Simulation summary

monoclinic CaGaH5 (space group P21, #4) (biaxially strained by +2% in the (001) plane) was studied in r2SCAN, where its longest distance from H to its first shell of neighbours equals 2.587 Å and its strain normal to the (001) plane equals -1.511 %.
Within r2SCAN, orthorhombic HfSeH2 (space group Pmn21, #31) (+2% [100] uniaxial strain) is found to have a longest distance from H to its first shell of neighbours of 2.195 Å and a mean transverse strain of -0.324 %.
Within r2SCAN, triclinic Au2HPS4 (space group P1, #1) is found to have a longest distance from H to its first shell of neighbours of 1.351 Å.